Simulation summary

Ge3Si3N8 (space group Pm), Sb substituting for Ge (site 2 of 3), 1 in 6 by DFT (PBEsol) (remark: doubtful) -> total spin magnetic moment of the cell 0.002 μ_B, maximum spin magnetic moment on a single atom 0.000 μ_B
sulvanite-type copper tantalum sulfide, bismuth on the sulfur site, 1 in 16 by SCAN (remark: doubtful: the moment doesn't fit the electron count, so bands are partly filled on this k-mesh) -> total spin magnetic moment of the cell 0.553 μ_B, maximum spin magnetic moment on a single atom 0.103 μ_B
triclinic NaH₂As₃O₉ (space group P1̄, no. 2), neutral hydrogen monovacancy (site 2 of 2), 30-atom cell by DFT (PBEsol) -> total spin magnetic moment of the cell 0.999 μ_B, maximum spin magnetic moment on a single atom 0.407 μ_B
monoclinic MgGeO₃ (magnesium metagermanate) (space group C2/m, no. 12), indium on the germanium site, 25% In by DFT (r2SCAN) -> total spin magnetic moment of the cell 1 μ_B, maximum spin magnetic moment on a single atom 0.478 μ_B
tetragonal ordered Cs₀.₅K₀.₅F (space group P4/mmm, no. 123), neutral fluorine monovacancy (next to 4 Cs and 2 K), 32-atom cell by DFT (PBEsol) -> total spin magnetic moment of the cell 0.940 μ_B, maximum spin magnetic moment on a single atom 0.018 μ_B
cadmium chromium sulfide thiospinel, cobalt on the chromium site, 12.5% Co by LAK -> total spin magnetic moment of the cell 23 μ_B, maximum spin magnetic moment on a single atom 3.075 μ_B
cubic K₄SnTe₄ (space group P4̄3m, no. 215), arsenic on the tellurium site, 25% As by LAK -> total spin magnetic moment of the cell 1 μ_B, maximum spin magnetic moment on a single atom 0.377 μ_B
trigonal Mg₃H₄O₅ (space group P3̄m1, no. 164), antimony on the magnesium site (site 1 of 2), 1 in 12 by rev-vdW-DF2 -> total spin magnetic moment of the cell 1 μ_B, maximum spin magnetic moment on a single atom 0.272 μ_B
monoclinic In₄Ga₃As₇ (space group Cm, no. 8), neutral indium monovacancy (site 2 of 4), 42-atom cell by DFT (PBEsol) (remark: doubtful: the moment doesn't fit the electron count, so bands are partly filled on this k-mesh) -> total spin magnetic moment of the cell 0.882 μ_B, maximum spin magnetic moment on a single atom 0.087 μ_B
tetragonal YBiO₄ (space group I4₁/amd, no. 141), barium on the yttrium site, 1 in 4 by DFT (r2SCAN) -> total spin magnetic moment of the cell 1 μ_B, maximum spin magnetic moment on a single atom 0.200 μ_B
In3AlP2As2 (space group R3m), neutral Al-on-As antisite (next to 1 Al and 3 In), 32-atom cell by DFT (PBE) (remark: doubtful) -> total spin magnetic moment of the cell 0.223 μ_B, maximum spin magnetic moment on a single atom 0.015 μ_B
trigonal GaAl₂N₃ (space group P3m1, no. 156), carbon on the nitrogen site (site 2 of 6), 16.7% C by DFT (r2SCAN) (remark: doubtful) -> total spin magnetic moment of the cell 0.235 μ_B, maximum spin magnetic moment on a single atom 0.076 μ_B
monoclinic B₁₂GeC₂ (space group Cm, no. 8), silicon on the boron site (site 2 of 8), 1 in 24 by DFT (PBEsol) (remark: doubtful) -> total spin magnetic moment of the cell 0.263 μ_B, maximum spin magnetic moment on a single atom 0.020 μ_B
Bi₂InSbTe₆, lead on the bismuth site (site 2 of 2) in a sheet, 1 in 4 by HSE03 (remark: doubtful) -> total spin magnetic moment of the cell 0.498 μ_B, maximum spin magnetic moment on a single atom 0.065 μ_B
Si2GeO6 (space group C2), neutral Si vacancy, 36-atom cell by DFT (r2SCAN) -> total spin magnetic moment of the cell 4 μ_B, maximum spin magnetic moment on a single atom 0.861 μ_B
ScGa2AlN4 (space group P-42m), C substituting for N, 25% C by DFT (PBE) -> total spin magnetic moment of the cell 1 μ_B, maximum spin magnetic moment on a single atom 0.223 μ_B
trigonal CdNiS₂ (space group P3m1, no. 156), gallium on the cadmium site, 25% Ga by DFT (LDA) -> total spin magnetic moment of the cell 3.015 μ_B, maximum spin magnetic moment on a single atom 0.594 μ_B
rhombohedral Li₂TaNbO₆ (space group R3, no. 146), molybdenum on the niobium site, 1 in 4 by DFT (r2SCAN) -> total spin magnetic moment of the cell 1 μ_B, maximum spin magnetic moment on a single atom 0.484 μ_B
zinc-blende ZnO, gold on the zinc site, 1 in 16 by DFT (LDA) (remark: doubtful: the moment doesn't fit the electron count, so bands are partly filled on this k-mesh) -> total spin magnetic moment of the cell 0.790 μ_B, maximum spin magnetic moment on a single atom 0.254 μ_B
MgCr2O4 (space group I41/amd), Zn substituting for Mg, 1 in 4 by DFT (PBEsol) -> total spin magnetic moment of the cell 0.000 μ_B, maximum spin magnetic moment on a single atom 2.308 μ_B
rhombohedral MgZnSi₂O₆ (space group R3, no. 146), gallium on the silicon site (site 2 of 2), 25% Ga by LAK -> total spin magnetic moment of the cell 1 μ_B, maximum spin magnetic moment on a single atom 0.136 μ_B
trigonal ordered In₀.₅Ga₀.₅P (space group P3m1, no. 156), neutral phosphorus monovacancy (site 1 of 6), 36-atom cell by PW91 (remark: doubtful) -> total spin magnetic moment of the cell 0.386 μ_B, maximum spin magnetic moment on a single atom 0.027 μ_B
tetragonal KLi₂PS₄ (space group I4̄2m, no. 121), neutral sulfur-on-phosphorus antisite defect, 32-atom cell by optB86b-vdW -> total spin magnetic moment of the cell 0.925 μ_B, maximum spin magnetic moment on a single atom 0.104 μ_B
GaS (gallium(II) sulfide), neutral sulfur-on-gallium antisite defect in a sheet, 36-atom cell by vdW-DF2 -> total spin magnetic moment of the cell 1 μ_B, maximum spin magnetic moment on a single atom 0.483 μ_B
trigonal In₂AlN₃ (space group P3m1, no. 156), mercury on the aluminum site, 1 in 4 by DFT (PBEsol) (remark: doubtful: the moment doesn't fit the electron count, so bands are partly filled on this k-mesh) -> total spin magnetic moment of the cell 0.558 μ_B, maximum spin magnetic moment on a single atom 0.074 μ_B
tetragonal ordered Hf₀.₅Zr₀.₅O₂ (space group P4̄m2, no. 115), neutral hafnium monovacancy, under +2.4% of biaxial strain in the (001) plane, 48-atom cell by DFT (LDA) -> total spin magnetic moment of the cell 4 μ_B, maximum spin magnetic moment on a single atom 0.514 μ_B
rock-salt KCl (space group Fm-3m), O substituting for Cl, 1 in 16 by DFT (LDA) -> total spin magnetic moment of the cell 1 μ_B, maximum spin magnetic moment on a single atom 0.976 μ_B
LuH3O3 (space group P63), Zr substituting for Lu, 1 in 4 by DFT (PBE) -> total spin magnetic moment of the cell 0.958 μ_B, maximum spin magnetic moment on a single atom 0.037 μ_B
rhombohedral MnS (manganese(II) sulfide) (space group R3̄m, no. 166), neutral manganese monovacancy, 28-atom cell by DFT (PBE) (remark: doubtful: the moment doesn't fit the electron count, so bands are partly filled on this k-mesh) -> total spin magnetic moment of the cell 3.847 μ_B, maximum spin magnetic moment on a single atom 4.020 μ_B
wurtzite aluminium phosphide, neutral phosphorus monovacancy, 36-atom cell by DFT (LDA) (remark: doubtful) -> total spin magnetic moment of the cell 0.201 μ_B, maximum spin magnetic moment on a single atom 0.043 μ_B
Sn4S7Se (space group P3m1), As substituting for S (site 3 of 7), 1 in 21 by DFT (LDA) -> total spin magnetic moment of the cell 1 μ_B, maximum spin magnetic moment on a single atom 0.485 μ_B
K2SnGeSb2 (space group P3m1), Bi substituting for Sn (site 1 of 2), 1 in 8 by DFT (PBEsol) (remark: doubtful: the moment doesn't fit the electron count, so bands are partly filled on this k-mesh) -> total spin magnetic moment of the cell 0.704 μ_B, maximum spin magnetic moment on a single atom 0.042 μ_B